Simulation summary

crystal; space group; theory; energy of formation [eV per atom]
BaPt2Ga3; Cmcm; r2SCAN; -0.79